Relaxed structures from a DFT study of Nb on Si's site at the Si core of the Frank partial of vacancy type in SiC (P63mc)

They can include metastable forms and reference structures, such as a clean host or a free molecule. Learned potentials proposed many of the starting structures, and made any amorphous part.

The defect in the perfect supercell (C384NbSi383, net moment 1 μB), relaxed in r2SCAN:
768
Lattice="15.992 -20.1532 0 15.992 20.1532 0 0 0 12.3107" pbc="T T T"
C 15.974 -18.18 0.001
Si 17.767 -17.634 0
C 17.773 -15.735 0
Si 15.987 -15.121 0
C 10.659 -13.226 0
C 15.991 -13.228 0
C 21.323 -13.227 0
Si 14.214 -12.595 0
Si 19.546 -12.597 0
C 8.884 -10.701 0
C 14.215 -10.701 0
C 19.546 -10.702 0
Si 10.661 -10.077 0
Si 15.992 -10.078 0
Si 21.322 -10.078 0
C 10.663 -8.189 0
C 15.992 -8.189 0
C 21.322 -8.19 0
Si 7.111 -7.56 0
Si 12.44 -7.558 0
Si 17.769 -7.559 0
Si 23.098 -7.558 0
C 7.113 -5.665 0
C 12.441 -5.664 0
C 17.769 -5.664 0
C 23.098 -5.663 0
Si 5.338 -5.043 0
Si 10.665 -5.04 0
Si 15.993 -5.04 0
Si 21.321 -5.04 0
Si 26.65 -5.039 0
C 5.341 -3.154 0
C 10.666 -3.151 0
C 15.993 -3.151 0
C 21.32 -3.151 0
C 26.647 -3.149 0
Si 3.564 -2.526 0
Si 8.891 -2.52 0
Si 14.217 -2.52 0
Si 19.543 -2.52 0
Si 24.869 -2.519 0
C 29.973 -0.674 -0.001
C 3.568 -0.628 0
C 8.893 -0.625 0
C 14.217 -0.625 0
C 19.542 -0.625 0
C 24.861 -0.625 0
Si 5.345 -0.003 0
Si 10.667 -0.001 0
Si 15.992 -0.001 0
Si 21.317 -0.001 0
Si 26.633 0 0
C 5.337 1.887 0
C 10.665 1.888 0
C 15.992 1.888 0
C 21.319 1.888 0
C 26.646 1.888 0
Si 7.113 2.519 0
Si 12.441 2.519 0
Si 17.768 2.519 0
Si 23.095 2.519 0
Si 28.424 2.522 0
C 7.11 4.414 0
C 12.44 4.414 0
C 17.768 4.414 0
C 23.097 4.414 0
C 28.427 4.417 0
Si 5.333 5.038 0
Si 10.663 5.038 0
Si 15.992 5.038 0
Si 21.321 5.038 0
Si 26.651 5.039 0
C 10.662 6.927 0
C 15.992 6.927 0
C 21.322 6.926 0
Si 8.885 7.557 0
Si 14.215 7.558 0
Si 19.545 7.557 0
Si 24.875 7.557 0
C 8.884 9.452 0
C 14.215 9.453 0
C 19.546 9.452 0
Si 10.661 10.075 0
Si 15.992 10.076 0
Si 21.324 10.074 0
C 10.66 11.964 0
C 15.992 11.966 0
C 21.326 11.961 0
Si 12.436 12.594 0
Si 17.768 12.598 0
C 12.435 14.488 0
C 17.768 14.498 0
Si 15.992 15.134 0
C 15.995 17.063 0
Si 14.163 17.616 0
Nb 15.948 20.004 0.002
Si 15.098 -17.621 1.547
C 15.093 -15.725 1.55
Si 13.321 -15.11 1.542
Si 18.658 -15.115 1.539
C 13.323 -13.222 1.539
C 18.658 -13.226 1.539
Si 11.547 -12.594 1.539
Si 16.88 -12.597 1.538
C 11.549 -10.7 1.539
C 16.88 -10.701 1.539
C 22.211 -10.702 1.539
Si 7.997 -10.078 1.539
Si 13.327 -10.077 1.539
Si 18.657 -10.078 1.539
C 7.998 -8.19 1.539
C 13.328 -8.189 1.539
C 18.657 -8.19 1.539
C 23.987 -8.189 1.539
Si 9.775 -7.558 1.539
Si 15.104 -7.558 1.539
Si 20.434 -7.559 1.539
Si 25.763 -7.559 1.539
C 9.777 -5.664 1.539
C 15.105 -5.664 1.539
C 20.433 -5.664 1.539
C 25.762 -5.663 1.539
Si 8.001 -5.041 1.539
Si 13.329 -5.04 1.539
Si 18.657 -5.04 1.539
Si 23.985 -5.04 1.539
C 2.689 -3.169 1.543
C 8.004 -3.152 1.539
C 13.33 -3.151 1.539
C 18.656 -3.151 1.539
C 23.983 -3.151 1.54
C 29.305 -3.162 1.548
Si 6.228 -2.521 1.54
Si 11.554 -2.52 1.539
Si 16.88 -2.52 1.539
Si 22.206 -2.52 1.539
Si 27.526 -2.519 1.545
C 6.232 -0.626 1.54
C 11.555 -0.625 1.539
C 16.88 -0.625 1.539
C 22.203 -0.625 1.539
Si 8.006 -0.001 1.539
Si 13.33 -0.001 1.539
Si 18.655 -0.001 1.539
Si 23.977 -0.001 1.541
C 2.672 1.888 1.54
C 8.002 1.888 1.539
C 13.329 1.888 1.539
C 18.656 1.888 1.539
C 23.982 1.888 1.54
C 29.307 1.893 1.545
Si 4.449 2.521 1.539
Si 9.777 2.519 1.539
Si 15.105 2.519 1.539
Si 20.432 2.519 1.539
Si 25.759 2.52 1.54
C 4.445 4.415 1.539
C 9.775 4.414 1.539
C 15.104 4.414 1.539
C 20.433 4.414 1.539
C 25.762 4.415 1.539
Si 7.998 5.037 1.539
Si 13.328 5.038 1.539
Si 18.656 5.038 1.539
Si 23.985 5.038 1.539
C 7.997 6.926 1.539
C 13.327 6.927 1.539
C 18.657 6.926 1.539
C 23.986 6.926 1.539
Si 6.22 7.557 1.539
Si 11.55 7.557 1.539
Si 16.88 7.558 1.539
Si 22.21 7.557 1.539
C 11.55 9.452 1.539
C 16.881 9.453 1.538
C 22.212 9.451 1.539
Si 7.995 10.075 1.539
Si 13.327 10.076 1.539
Si 18.658 10.076 1.538
C 13.327 11.966 1.539
C 18.658 11.966 1.538
Si 15.104 12.598 1.537
Si 20.439 12.591 1.539
C 15.103 14.498 1.536
C 20.443 14.483 1.539
Si 13.319 15.107 1.543
Si 18.669 15.104 1.541
C 27.493 -0.624 1.56
Si 2.718 0.001 1.568
Si 29.256 0.005 1.568
Si 16.914 17.61 1.585
C 1.007 -0.69 1.695
C 15.993 -18.266 3.081
Si 17.771 -17.635 3.078
C 17.767 -15.74 3.077
Si 15.989 -15.111 3.08
C 10.659 -13.225 3.078
C 15.992 -13.223 3.079
C 21.324 -13.227 3.078
Si 14.214 -12.595 3.078
Si 19.546 -12.596 3.078
C 8.884 -10.701 3.078
C 14.215 -10.7 3.078
C 19.546 -10.702 3.078
Si 10.661 -10.077 3.078
Si 15.992 -10.078 3.078
Si 21.322 -10.078 3.078
C 10.663 -8.189 3.078
C 15.992 -8.189 3.078
C 21.322 -8.19 3.078
Si 7.11 -7.559 3.078
Si 12.44 -7.558 3.078
Si 17.769 -7.559 3.078
Si 23.098 -7.559 3.078
C 7.113 -5.665 3.078
C 12.441 -5.664 3.078
C 17.769 -5.664 3.078
C 23.097 -5.664 3.078
Si 5.338 -5.042 3.078
Si 10.665 -5.04 3.078
Si 15.993 -5.04 3.078
Si 21.321 -5.04 3.078
Si 26.649 -5.041 3.079
C 5.343 -3.155 3.08
C 10.667 -3.151 3.078
C 15.993 -3.151 3.077
C 21.319 -3.151 3.078
C 26.644 -3.153 3.082
Si 3.571 -2.522 3.083
Si 8.891 -2.52 3.078
Si 14.217 -2.52 3.077
Si 19.543 -2.52 3.078
Si 24.867 -2.52 3.081
C 3.599 -0.628 3.098
C 8.893 -0.625 3.078
C 14.217 -0.625 3.077
C 19.541 -0.625 3.078
C 24.856 -0.625 3.085
C 30.208 -0.627 3.074
Si 0.012 0 3.108
Si 5.359 -0.001 3.087
Si 10.668 -0.001 3.078
Si 15.992 -0.001 3.077
Si 21.317 -0.001 3.078
Si 26.625 0.002 3.091
C 5.34 1.888 3.079
C 10.666 1.888 3.078
C 15.992 1.888 3.077
C 21.319 1.888 3.078
C 26.643 1.89 3.082
Si 7.114 2.52 3.078
Si 12.441 2.519 3.078
Si 17.768 2.519 3.077
Si 23.095 2.52 3.078
Si 28.421 2.524 3.082
C 7.111 4.414 3.078
C 12.44 4.414 3.078
C 17.768 4.414 3.078
C 23.097 4.414 3.078
C 28.424 4.417 3.081
Si 5.333 5.037 3.078
Si 10.663 5.038 3.078
Si 15.992 5.038 3.078
Si 21.32 5.038 3.078
Si 26.648 5.039 3.079
C 10.662 6.926 3.077
C 15.992 6.927 3.077
C 21.321 6.926 3.078
Si 8.885 7.557 3.078
Si 14.215 7.557 3.077
Si 19.545 7.557 3.077
Si 24.875 7.558 3.078
C 8.884 9.451 3.078
C 14.215 9.452 3.078
C 19.546 9.452 3.077
Si 10.661 10.075 3.078
Si 15.992 10.076 3.077
Si 21.323 10.075 3.078
C 10.66 11.963 3.078
C 15.992 11.966 3.077
C 21.325 11.962 3.078
Si 12.436 12.592 3.079
Si 17.77 12.594 3.079
C 12.434 14.486 3.081
C 17.771 14.487 3.078
Si 15.991 15.105 3.084
C 15.988 16.986 3.091
Si 14.214 17.629 3.078
Si 15.102 -17.632 4.618
C 15.101 -15.738 4.618
Si 13.324 -15.114 4.617
Si 18.657 -15.117 4.616
C 13.326 -13.226 4.617
C 18.658 -13.228 4.617
Si 11.549 -12.595 4.617
Si 16.881 -12.595 4.617
C 11.55 -10.701 4.616
C 16.881 -10.701 4.617
C 22.211 -10.702 4.617
Si 7.996 -10.078 4.617
Si 13.327 -10.077 4.617
Si 18.657 -10.078 4.617
C 7.998 -8.19 4.617
C 13.328 -8.189 4.617
C 18.657 -8.189 4.617
C 23.987 -8.19 4.617
Si 9.775 -7.558 4.617
Si 15.104 -7.558 4.616
Si 20.433 -7.559 4.616
Si 25.763 -7.559 4.617
C 9.777 -5.664 4.617
C 15.105 -5.664 4.616
C 20.433 -5.664 4.616
C 25.761 -5.665 4.617
Si 8.001 -5.041 4.617
Si 13.329 -5.04 4.616
Si 18.657 -5.04 4.616
Si 23.984 -5.041 4.617
C 2.67 -3.151 4.617
C 8.005 -3.152 4.617
C 13.33 -3.151 4.616
C 18.656 -3.151 4.616
C 23.982 -3.152 4.618
C 29.315 -3.152 4.617
Si 6.23 -2.521 4.618
Si 11.555 -2.52 4.616
Si 16.88 -2.52 4.616
Si 22.205 -2.52 4.617
Si 27.537 -2.52 4.617
C 0.893 -0.627 4.638
C 6.24 -0.626 4.623
C 11.556 -0.625 4.616
C 16.879 -0.625 4.616
C 22.201 -0.625 4.619
C 27.535 -0.625 4.617
Si 2.677 -0.004 4.62
Si 8.011 -0.001 4.62
Si 13.331 -0.001 4.616
Si 18.654 -0.001 4.616
Si 23.975 0 4.62
Si 29.314 -0.001 4.618
C 2.669 1.885 4.617
C 8.003 1.888 4.617
C 13.329 1.888 4.616
C 18.655 1.888 4.616
C 23.981 1.889 4.618
C 29.315 1.889 4.617
Si 4.447 2.517 4.617
Si 9.778 2.519 4.617
Si 15.105 2.519 4.616
Si 20.431 2.519 4.616
Si 25.757 2.522 4.619
C 4.443 4.412 4.616
C 9.776 4.414 4.617
C 15.104 4.414 4.616
C 20.432 4.414 4.616
C 25.76 4.416 4.618
Si 7.998 5.037 4.617
Si 13.328 5.038 4.616
Si 18.656 5.038 4.616
Si 23.984 5.039 4.617
C 7.997 6.926 4.617
C 13.327 6.926 4.616
C 18.657 6.927 4.616
C 23.986 6.927 4.617
Si 6.22 7.556 4.617
Si 11.55 7.557 4.616
Si 16.88 7.557 4.616
Si 22.21 7.557 4.617
C 11.549 9.451 4.616
C 16.88 9.452 4.616
C 22.211 9.451 4.617
Si 7.995 10.075 4.617
Si 13.326 10.074 4.617
Si 18.658 10.075 4.617
C 13.325 11.961 4.617
C 18.659 11.963 4.617
Si 15.102 12.591 4.618
Si 20.436 12.594 4.617
C 15.1 14.483 4.619
C 20.437 14.489 4.617
Si 13.324 15.111 4.618
Si 18.66 15.113 4.617
Si 16.882 17.631 4.623
C 15.991 -18.264 6.155
Si 17.77 -17.636 6.155
C 17.769 -15.741 6.155
Si 15.991 -15.116 6.155
C 10.66 -13.226 6.155
C 15.992 -13.227 6.155
C 21.323 -13.228 6.155
Si 14.215 -12.595 6.155
Si 19.546 -12.597 6.155
C 8.885 -10.701 6.155
C 14.216 -10.701 6.155
C 19.546 -10.702 6.155
Si 10.662 -10.078 6.155
Si 15.992 -10.077 6.155
Si 21.322 -10.079 6.155
C 10.663 -8.189 6.155
C 15.992 -8.189 6.155
C 21.322 -8.19 6.155
Si 7.11 -7.559 6.155
Si 12.44 -7.558 6.155
Si 17.769 -7.558 6.155
Si 23.098 -7.559 6.155
C 7.111 -5.664 6.155
C 12.441 -5.664 6.155
C 17.769 -5.664 6.155
C 23.096 -5.665 6.155
Si 5.335 -5.04 6.155
Si 10.666 -5.04 6.155
Si 15.993 -5.04 6.155
Si 21.32 -5.04 6.155
Si 26.65 -5.041 6.155
C 5.338 -3.151 6.155
C 10.668 -3.152 6.155
C 15.993 -3.151 6.155
C 21.318 -3.152 6.155
C 26.648 -3.152 6.155
Si 3.561 -2.52 6.155
Si 8.894 -2.52 6.155
Si 14.217 -2.52 6.155
Si 19.542 -2.52 6.155
Si 24.871 -2.52 6.155
C 3.566 -0.626 6.155
C 8.899 -0.625 6.155
C 14.217 -0.625 6.155
C 19.539 -0.625 6.155
C 24.869 -0.625 6.155
C 30.205 -0.625 6.155
Si 0 0.001 6.155
Si 5.343 -0.002 6.155
Si 10.671 -0.001 6.155
Si 15.992 -0.001 6.155
Si 21.314 -0.001 6.155
Si 26.647 0 6.155
C 5.336 1.887 6.155
C 10.667 1.888 6.155
C 15.992 1.888 6.155
C 21.317 1.888 6.155
C 26.648 1.889 6.155
Si 7.113 2.519 6.155
Si 12.442 2.519 6.155
Si 17.768 2.519 6.155
Si 23.093 2.521 6.155
Si 28.426 2.52 6.155
C 7.11 4.413 6.155
C 12.44 4.414 6.155
C 17.768 4.414 6.155
C 23.095 4.415 6.155
C 28.427 4.414 6.155
Si 5.332 5.036 6.155
Si 10.664 5.038 6.155
Si 15.992 5.038 6.155
Si 21.32 5.038 6.155
Si 26.65 5.039 6.155
C 10.662 6.926 6.155
C 15.992 6.926 6.155
C 21.321 6.926 6.155
Si 8.885 7.557 6.155
Si 14.215 7.557 6.155
Si 19.545 7.557 6.155
Si 24.875 7.557 6.155
C 8.884 9.451 6.155
C 14.215 9.451 6.155
C 19.546 9.452 6.155
Si 10.661 10.074 6.155
Si 15.992 10.074 6.155
Si 21.323 10.075 6.155
C 10.66 11.963 6.155
C 15.993 11.961 6.155
C 21.324 11.964 6.155
Si 12.436 12.593 6.155
Si 17.77 12.594 6.155
C 12.435 14.488 6.155
C 17.77 14.489 6.155
Si 15.991 15.109 6.155
C 15.991 16.997 6.155
Si 14.214 17.632 6.155
Si 15.102 -17.632 7.693
C 15.101 -15.738 7.693
Si 13.324 -15.114 7.693
Si 18.657 -15.117 7.695
C 13.326 -13.226 7.694
C 18.658 -13.228 7.694
Si 11.549 -12.595 7.694
Si 16.881 -12.595 7.694
C 11.55 -10.701 7.694
C 16.881 -10.701 7.694
C 22.211 -10.702 7.694
Si 7.996 -10.078 7.694
Si 13.327 -10.077 7.694
Si 18.657 -10.078 7.694
C 7.998 -8.19 7.694
C 13.328 -8.189 7.694
C 18.657 -8.189 7.694
C 23.987 -8.19 7.694
Si 9.775 -7.558 7.694
Si 15.104 -7.558 7.694
Si 20.433 -7.559 7.694
Si 25.763 -7.559 7.694
C 9.777 -5.664 7.694
C 15.105 -5.664 7.694
C 20.433 -5.664 7.694
C 25.761 -5.665 7.693
Si 8.001 -5.041 7.694
Si 13.329 -5.04 7.694
Si 18.657 -5.04 7.694
Si 23.984 -5.041 7.693
C 2.67 -3.151 7.694
C 8.005 -3.152 7.693
C 13.33 -3.151 7.694
C 18.656 -3.151 7.694
C 23.982 -3.152 7.692
C 29.315 -3.152 7.694
Si 6.23 -2.521 7.692
Si 11.555 -2.52 7.694
Si 16.88 -2.52 7.694
Si 22.205 -2.52 7.693
Si 27.537 -2.52 7.693
C 0.893 -0.628 7.672
C 6.24 -0.626 7.688
C 11.556 -0.625 7.695
C 16.879 -0.625 7.694
C 22.201 -0.625 7.692
C 27.535 -0.625 7.693
Si 2.676 -0.004 7.691
Si 8.011 -0.001 7.691
Si 13.331 -0.001 7.695
Si 18.654 -0.001 7.694
Si 23.975 0 7.69
Si 29.314 -0.001 7.692
C 2.669 1.885 7.694
C 8.003 1.888 7.694
C 13.329 1.888 7.694
C 18.655 1.888 7.694
C 23.981 1.889 7.692
C 29.315 1.889 7.694
Si 4.447 2.517 7.694
Si 9.778 2.519 7.694
Si 15.105 2.519 7.694
Si 20.431 2.519 7.694
Si 25.757 2.522 7.692
C 4.443 4.412 7.694
C 9.776 4.414 7.694
C 15.104 4.414 7.694
C 20.432 4.414 7.694
C 25.76 4.416 7.693
Si 7.998 5.037 7.694
Si 13.328 5.038 7.694
Si 18.656 5.038 7.694
Si 23.984 5.039 7.694
C 7.997 6.926 7.694
C 13.327 6.926 7.694
C 18.657 6.927 7.694
C 23.986 6.927 7.694
Si 6.22 7.556 7.694
Si 11.55 7.557 7.694
Si 16.88 7.557 7.694
Si 22.21 7.557 7.694
C 11.549 9.451 7.694
C 16.88 9.452 7.695
C 22.211 9.451 7.694
Si 7.995 10.075 7.694
Si 13.326 10.074 7.694
Si 18.658 10.075 7.694
C 13.325 11.961 7.693
C 18.659 11.963 7.694
Si 15.102 12.591 7.693
Si 20.436 12.594 7.694
C 15.1 14.483 7.692
C 20.437 14.489 7.694
Si 13.324 15.111 7.693
Si 18.66 15.113 7.694
Si 16.882 17.631 7.688
C 15.993 -18.266 9.23
Si 17.771 -17.635 9.233
C 17.767 -15.74 9.234
Si 15.989 -15.111 9.231
C 10.659 -13.225 9.233
C 15.992 -13.224 9.232
C 21.323 -13.227 9.233
Si 14.214 -12.595 9.233
Si 19.546 -12.596 9.233
C 8.884 -10.701 9.233
C 14.215 -10.7 9.233
C 19.546 -10.702 9.233
Si 10.661 -10.077 9.233
Si 15.992 -10.078 9.233
Si 21.322 -10.078 9.233
C 10.663 -8.189 9.233
C 15.992 -8.189 9.233
C 21.322 -8.19 9.233
Si 7.11 -7.559 9.233
Si 12.44 -7.558 9.233
Si 17.769 -7.559 9.233
Si 23.098 -7.559 9.233
C 7.113 -5.665 9.232
C 12.441 -5.664 9.233
C 17.769 -5.664 9.233
C 23.097 -5.664 9.233
Si 5.338 -5.043 9.232
Si 10.665 -5.04 9.233
Si 15.993 -5.04 9.233
Si 21.321 -5.04 9.233
Si 26.649 -5.041 9.231
C 5.343 -3.155 9.231
C 10.667 -3.151 9.233
C 15.993 -3.151 9.233
C 21.319 -3.151 9.233
C 26.644 -3.153 9.229
Si 3.571 -2.522 9.228
Si 8.891 -2.52 9.233
Si 14.217 -2.52 9.233
Si 19.543 -2.52 9.233
Si 24.867 -2.52 9.23
C 3.598 -0.628 9.213
C 8.893 -0.625 9.233
C 14.217 -0.625 9.233
C 19.541 -0.625 9.233
C 24.856 -0.625 9.225
C 30.207 -0.627 9.236
Si 0.012 0 9.203
Si 5.358 -0.001 9.223
Si 10.668 -0.001 9.233
Si 15.992 -0.001 9.233
Si 21.317 -0.001 9.232
Si 26.625 0.002 9.219
C 5.34 1.888 9.232
C 10.666 1.888 9.233
C 15.992 1.888 9.233
C 21.319 1.888 9.233
C 26.643 1.89 9.228
Si 7.114 2.52 9.232
Si 12.441 2.519 9.233
Si 17.768 2.519 9.233
Si 23.095 2.52 9.232
Si 28.421 2.524 9.229
C 7.111 4.414 9.233
C 12.44 4.414 9.233
C 17.768 4.414 9.233
C 23.097 4.414 9.233
C 28.424 4.417 9.23
Si 5.333 5.037 9.233
Si 10.663 5.038 9.233
Si 15.992 5.038 9.233
Si 21.32 5.038 9.233
Si 26.648 5.039 9.232
C 10.662 6.926 9.233
C 15.992 6.927 9.233
C 21.321 6.926 9.233
Si 8.885 7.557 9.233
Si 14.215 7.557 9.233
Si 19.545 7.557 9.233
Si 24.875 7.558 9.233
C 8.884 9.451 9.233
C 14.215 9.452 9.233
C 19.546 9.452 9.233
Si 10.661 10.075 9.233
Si 15.992 10.076 9.234
Si 21.323 10.075 9.233
C 10.66 11.963 9.233
C 15.992 11.966 9.234
C 21.325 11.962 9.232
Si 12.436 12.592 9.232
Si 17.77 12.594 9.232
C 12.434 14.486 9.23
C 17.771 14.487 9.232
Si 15.99 15.104 9.227
C 15.987 16.985 9.22
Si 14.214 17.629 9.233
C 1.006 -0.691 10.616
Si 2.716 0.001 10.743
Si 29.256 0.006 10.741
Si 16.914 17.609 10.725
Si 15.098 -17.621 10.764
C 15.093 -15.725 10.762
Si 13.321 -15.11 10.769
Si 18.658 -15.115 10.772
C 13.323 -13.222 10.771
C 18.658 -13.226 10.771
Si 11.547 -12.594 10.772
Si 16.88 -12.597 10.772
C 11.549 -10.7 10.772
C 16.88 -10.701 10.772
C 22.211 -10.702 10.772
Si 7.997 -10.078 10.772
Si 13.327 -10.077 10.772
Si 18.657 -10.078 10.772
C 7.998 -8.19 10.772
C 13.328 -8.189 10.772
C 18.657 -8.19 10.772
C 23.987 -8.189 10.772
Si 9.775 -7.558 10.772
Si 15.104 -7.558 10.772
Si 20.434 -7.559 10.772
Si 25.763 -7.559 10.772
C 9.777 -5.664 10.772
C 15.105 -5.664 10.772
C 20.433 -5.664 10.772
C 25.762 -5.663 10.771
Si 8.001 -5.041 10.771
Si 13.329 -5.04 10.772
Si 18.657 -5.04 10.772
Si 23.985 -5.04 10.771
C 2.689 -3.17 10.768
C 8.004 -3.152 10.771
C 13.33 -3.151 10.772
C 18.656 -3.151 10.772
C 23.983 -3.151 10.771
C 29.304 -3.162 10.762
Si 6.228 -2.521 10.771
Si 11.554 -2.52 10.772
Si 16.88 -2.52 10.772
Si 22.206 -2.52 10.771
Si 27.526 -2.519 10.765
C 6.232 -0.626 10.771
C 11.555 -0.625 10.772
C 16.88 -0.625 10.772
C 22.203 -0.625 10.771
C 27.492 -0.624 10.75
Si 8.006 -0.001 10.772
Si 13.33 -0.001 10.772
Si 18.655 -0.001 10.772
Si 23.977 -0.001 10.77
C 2.672 1.888 10.77
C 8.002 1.888 10.772
C 13.329 1.888 10.772
C 18.656 1.888 10.772
C 23.982 1.888 10.771
C 29.307 1.893 10.766
Si 4.449 2.52 10.771
Si 9.777 2.519 10.772
Si 15.105 2.519 10.772
Si 20.432 2.519 10.772
Si 25.759 2.52 10.77
C 4.445 4.414 10.771
C 9.775 4.414 10.772
C 15.104 4.414 10.772
C 20.433 4.414 10.772
C 25.762 4.415 10.771
Si 7.998 5.037 10.772
Si 13.328 5.038 10.772
Si 18.656 5.038 10.772
Si 23.985 5.038 10.772
C 7.997 6.926 10.772
C 13.327 6.927 10.772
C 18.657 6.926 10.772
C 23.986 6.926 10.772
Si 6.22 7.557 10.772
Si 11.55 7.557 10.772
Si 16.88 7.558 10.772
Si 22.21 7.557 10.772
C 11.55 9.452 10.772
C 16.881 9.453 10.772
C 22.212 9.451 10.771
Si 7.995 10.075 10.772
Si 13.327 10.076 10.772
Si 18.658 10.076 10.772
C 13.327 11.966 10.772
C 18.658 11.966 10.773
Si 15.104 12.598 10.774
Si 20.439 12.591 10.772
C 15.103 14.498 10.774
C 20.443 14.483 10.772
Si 13.319 15.107 10.768
Si 18.669 15.104 10.77
